Compound	Space group	System	Functional	Remark	Result
hafnium dioxide	Pca2_1	F-H pair (F(O)–H(i)), lowest formation energy configuration for each q	hybrid DFT (HSE06)	not checked against measurements	relaxation volume ΔV_rel of the -2 charge state, Fermi energy at the valence band edge 7.2 Å3; trace of the relaxation volume tensor for q = -2, EF at the CBM 4.4 Å3; linear strain dependence of the formation energy under in-plane biaxial tension on (001), defect charge -2, Fermi level pinned at the valence band edge -49 meV/%; first derivative of the defect formation energy with respect to tensile strain, [100] uniaxial stress, q = -2, Fermi level pinned at the top of the valence band 30 meV/%
theta-copper dialuminide	I4/mcm	Hf-for-Cu substitution (Hf(Cu))	RPBE	not checked against measurements	defect relaxation volume 20.5 Å3; rate of change of formation energy with (001) in-plane biaxial tensile strain -126 meV/%; formation energy change per unit tensile strain under [100] uniaxial stress -40 meV/%
3C-SiC	F-43m	Ga on Si's site, in its lowest form at each charge	DFT (r2SCAN)	not checked against measurements	defect relaxation volume for q = 0 4.2 Å3; biaxial strain coefficient of the formation energy, (001) plane, tensile strain positive, charge state q = 0 -81 meV/%; rate of change of the formation energy with uniaxial-stress tensile strain along [110], q = 0, lowest value over orientations -66 meV/%; strain derivative of the defect formation energy for uniaxial stress along [110] (tensile strain positive), charge state 0, maximum over defect orientations -20 meV/%
tantalum trialuminide	I4/mmm	interstitial Ta (Ta(i)), near-⟨001⟩ Ta-Al split interstitial on the Al site, D0_22 phase	DFT (r2SCAN)	-	relaxation volume in a 108-site supercell 31.1 Å3
Pt	Fm-3m	Ru on Pt's site	RPBE	the same calculation in PBEsol missed its lab check	defect relaxation volume -2.0 Å3; rate of change of formation energy with (111) in-plane biaxial tensile strain 22 meV/%; formation energy change per unit tensile strain under [100] uniaxial stress 5 meV/%
Al₂Ti	Cmmm, orthorhombic	Cl incorporated on the Al sublattice, the 2b Al site, with the a axis shorter than b	DFT (r2SCAN)	-	relaxation volume in a 216-site supercell 4.7 Å3; shortest defect–Ti distance 2.64 Å; displacement of the Cl defect atom from its site center 0.40 Å
magnesia	-	N interstitial defect (N(i)), lowest-energy state along the hop path	DFT-PBEsol	a rival form or path lies close; not checked against measurements	relaxation volume ΔV_rel of the -1 charge state, Fermi energy at the valence band edge 17.8 Å3; trace of the relaxation volume tensor for q = -1, EF at the CBM 8.0 Å3
alpha-aluminium oxide	-	W interstitial defect (W(i)), lowest formation energy configuration for each q	DD-r2SCAN	not checked against measurements	relaxation volume ΔV_rel of the +1 charge state, Fermi energy at the valence band edge 19.3 Å3; trace of the relaxation volume tensor for q = +1, EF at the CBM 27.3 Å3
monoclinic ZrO2	P21/c	Sn on Zr's site, in its lowest form at each charge	HSEsol	not checked against measurements	relaxation volume ΔV_rel of the -2 charge state, Fermi energy at the valence band edge 16.6 Å3; trace of the relaxation volume tensor for q = -2, EF at the CBM 14.4 Å3; linear strain dependence of the formation energy under in-plane biaxial tension on (001), defect charge -2, Fermi level pinned at the valence band edge -265 meV/%; first derivative of the defect formation energy with respect to tensile strain, [100] uniaxial stress, q = -2, Fermi level pinned at the top of the valence band -170 meV/%
zinc-blende ZnS	-	H interstitial defect (H(i)), lowest-energy state along the hop path	hybrid DFT (HSE06)	not checked against measurements	relaxation volume ΔV_rel of the +1 charge state, Fermi energy at the valence band edge 14.3 Å3; trace of the relaxation volume tensor for q = +1, EF at the CBM 24.4 Å3
platinum monosilicide	Pnma	Ni-for-Si substitution (Ni(Si))	DFT-PBEsol	the crystal distorts easily, so it may depend on the cell	relaxation volume in a 192-site supercell -4.2 Å3; shortest defect–Si distance 2.40 Å; displacement of the Ni defect atom from its site center 0.18 Å; net atomic charge of the Ni defect atom from Bader analysis 0.02 e
indium gallium zinc oxide	P2/m	Hf-O pair (Hf(In)–O(i)), cations ordered, energetically most favourable configuration at each charge	hybrid DFT (HSE06)	not checked against measurements	relaxation volume ΔV_rel of the +2 charge state, Fermi energy at the valence band edge 15.9 Å3; trace of the relaxation volume tensor for q = +2, EF at the CBM 23.3 Å3
aluminium	-	Hf substitutional (Hf(Al))	RPBE	the same calculation in PBEsol missed its lab check	defect relaxation volume 6.7 Å3; rate of change of formation energy with (111) in-plane biaxial tensile strain -34 meV/%; formation energy change per unit tensile strain under [100] uniaxial stress -9 meV/%
elemental silicon	-	Os interstitial defect (Os(i)), lowest formation energy configuration for each q	DFT (r2SCAN)	-	defect relaxation volume for q = 0 0.9 Å3; biaxial strain coefficient of the formation energy, (001) plane, tensile strain positive, charge state q = 0 -7 meV/%; strain derivative of the defect formation energy under uniaxial tension along [110], charge state 0 -3 meV/%
zinc-blende GaAs	F-43m	Si on Ga's site, in its lowest form at each charge	hybrid DFT (HSE06)	-	relaxation volume ΔV_rel of the +1 charge state, Fermi energy at the valence band edge -2.5 Å3; trace of the relaxation volume tensor for q = +1, EF at the CBM 16.2 Å3; linear strain dependence of the formation energy under in-plane biaxial tension on (001), defect charge +1, Fermi level pinned at the valence band edge 13 meV/%; first derivative of the defect formation energy with respect to tensile strain, [110] uniaxial stress, q = +1, Fermi level pinned at the top of the valence band 6 meV/%
Ru2Al3	I4/mmm	interstitial Ru	DFT (r2SCAN)	-	relaxation volume in a 245-site supercell 25.4 Å3; shortest defect–Al distance 2.17 Å
CaF2-type cobalt disilicide	-	Zn-vacancy pair (Zn(Co)–V(Co)), lowest-energy state along the hop path	RPBE	not checked against measurements	defect relaxation volume 2.8 Å3
hexagonal La2O3	P-3m1	Ni on La's site, in its lowest form at each charge	hybrid DFT (HSE06)	not checked against measurements	defect relaxation volume for q = 0 -2.5 Å3
zinc-blende GeSi	-	Pt-for-Si substitution (Pt(Si)), ordered alloy, lowest-energy configuration for each charge state	DFT (r2SCAN)	the same atoms are lower as another defect; the spin is unsure; not checked against measurements	defect relaxation volume for q = 0 1.0 Å3; lower bound over defect orientations of the formation energy change per unit tensile biaxial strain in the (001) plane, defect charge 0 -79 meV/%; maximum dE_f/dε over defect orientations for biaxial tensile strain in the (001) plane, charge state 0 137 meV/%; rate of change of the formation energy with uniaxial-stress tensile strain along [110], q = 0, lowest value over orientations -38 meV/%; strain derivative of the defect formation energy for uniaxial stress along [110] (tensile strain positive), charge state 0, maximum over defect orientations 66 meV/%
hafnium zirconate	Pc	Zn-for-Hf substitution (Zn(Hf)), ordered alloy, lowest-energy configuration for each charge state	DD-r2SCAN	a doubtful state; not checked against measurements	defect relaxation volume for q = 0 4.0 Å3; biaxial strain coefficient of the formation energy, (001) plane, tensile strain positive, charge state q = 0 -4 meV/%; strain derivative of the defect formation energy under uniaxial tension along [100], charge state 0 36 meV/%
Ti5Si3	P63/mcm	Ti on Si's site	DFT (r2SCAN)	-	relaxation volume in a 192-site supercell 5.9 Å3; shortest defect–Ti distance 2.64 Å; displacement of the Ti defect atom from its site center 0.13 Å
zircon-type ZrSiO4	-	Zr vacancy (V(Zr)), lowest formation energy configuration for each q	DFT (r2SCAN)	not checked against measurements	relaxation volume ΔV_rel of the -2 charge state, Fermi energy at the valence band edge 6.8 Å3; trace of the relaxation volume tensor for q = -2, EF at the CBM -2.0 Å3; linear strain dependence of the formation energy under in-plane biaxial tension on (001), defect charge -2, Fermi level pinned at the valence band edge -63 meV/%; lowest slope of formation energy vs. tensile strain among defect orientations, uniaxial stress along [100], charge -2, Fermi level at the valence band maximum -91 meV/%; strain coefficient of the formation energy (tension positive) for uniaxial loading along [100] with free lateral relaxation, most positive over orientations, charge -2, Fermi level at EV 31 meV/%
Cu	Fm-3m	Ni on Cu's site	DFT (r2SCAN)	-	relaxation volume in a 216-site supercell -1.4 Å3; shortest defect–Cu distance 2.52 Å; net atomic charge of the Ni defect atom from Bader analysis -0.08 e
sinoite (disilicon dinitride oxide)	-	Ge interstitial defect (Ge(i)), lowest-energy state along the hop path	DFT (r2SCAN)	not checked against measurements	relaxation volume ΔV_rel of the +2 charge state, Fermi energy at the valence band edge -0.6 Å3; trace of the relaxation volume tensor for q = +2, EF at the CBM 20.7 Å3
cubic diamond (carbon)	-	Se substitutional (Se(C)), lowest formation energy configuration for each q	hybrid DFT (HSE06)	-	relaxation volume ΔV_rel of the +1 charge state, Fermi energy at the valence band edge 11.9 Å3; trace of the relaxation volume tensor for q = +1, EF at the CBM 12.8 Å3; linear strain dependence of the formation energy under in-plane biaxial tension on (001), defect charge +1, Fermi level pinned at the valence band edge -615 meV/%; lowest slope of formation energy vs. tensile strain among defect orientations, uniaxial stress along [110], charge +1, Fermi level at the valence band maximum -368 meV/%; strain coefficient of the formation energy (tension positive) for uniaxial loading along [110] with free lateral relaxation, most positive over orientations, charge +1, Fermi level at EV -241 meV/%
C54 TiSi2	Fddd	Be on Ti's site	RPBE	not checked against measurements	defect relaxation volume -2.4 Å3; rate of change of formation energy with (001) in-plane biaxial tensile strain 41 meV/%; formation energy change per unit tensile strain under [100] uniaxial stress 52 meV/%
Mo	Im-3m	Mg on Mo's site next to a vacancy of Mo, in the lowest form on its migration path	RPBE	a rival form or path lies close; the same calculation in PBEsol missed its lab check	defect relaxation volume -3.9 Å3
vanadium disilicide	P6_222	Cu-for-vanadium substitution (Cu(V))	DFT (r2SCAN)	-	relaxation volume in a 243-site supercell 1.3 Å3; shortest defect–Si distance 2.52 Å; net atomic charge of the Cu defect atom from Bader analysis 0.00 e
low quartz (silicon dioxide)	-	Al interstitial defect (Al(i)), lowest-energy state along the hop path	hybrid DFT (HSE06)	a rival form or path lies close; not checked against measurements	relaxation volume ΔV_rel of the +3 charge state, Fermi energy at the valence band edge -7.1 Å3; trace of the relaxation volume tensor for q = +3, EF at the CBM 43.4 Å3
titanium mononitride	Fm-3m	H interstitial defect (H(i)), energetically preferred site, H with 4 Ti and 4 N neighbors	DFT (r2SCAN)	rough, from a coarse k-mesh	defect relaxation volume 3.4 Å3
bixbyite indium sesquioxide	-	C-F pair (C(O)–F(O)), lowest formation energy configuration for each q	DFT (r2SCAN)	not checked against measurements	relaxation volume ΔV_rel of the +1 charge state, Fermi energy at the valence band edge 7.3 Å3; trace of the relaxation volume tensor for q = +1, EF at the CBM 12.7 Å3; minimum dE_f/dε over defect orientations for biaxial tensile strain in the (001) plane, q = +1, EF at the VBM -178 meV/%; maximum dE_f/dε over defect orientations for biaxial tensile strain in the (001) plane, q = +1, EF at the VBM 89 meV/%; lowest slope of formation energy vs. tensile strain among defect orientations, uniaxial stress along [110], charge +1, Fermi level at the valence band maximum -113 meV/%; strain coefficient of the formation energy (tension positive) for uniaxial loading along [110] with free lateral relaxation, most positive over orientations, charge +1, Fermi level at EV 62 meV/%
zirconium disilicide	Cmcm	Si-on-Zr antisite (Si(Zr))	DFT (r2SCAN)	-	relaxation volume in a 216-site supercell 1.5 Å3; shortest defect–Si distance 2.41 Å; displacement of the Si defect atom from its site center 0.61 Å; net atomic charge of the Si defect atom from Bader analysis 0.05 e